Simulation summary

At the optB88-vdW//rev-vdW-DF2 level, CNC(CH₂)NC* dissociation into CH₂CNC* and CN* on Ru(0001) with 7.9 preadsorbed CH per nm² (A = 1.02 nm²) (remark: the same calculation in rev-vdW-DF2 missed its lab check on clean surfaces' barriers; the layer has a lower arrangement that the search missed; counts from the reactant's rearranged layer) shows a coverage-induced shift of the transition-state energy from its clean-surface value, both relative to the gas phase of 0.69 eV. According to RPBE//rev-vdW-DF2, the decomposition of surface-bound SiH₄ to surface-bound SiH₃ and H on Mo(110) with 6.2 coadsorbed Br atoms per nm² (A = 1.12 nm²) (remark: the clean surface's value is doubtful) has a coverage-induced shift of the transition-state energy from its clean-surface value, both relative to the gas phase of 1.55 eV.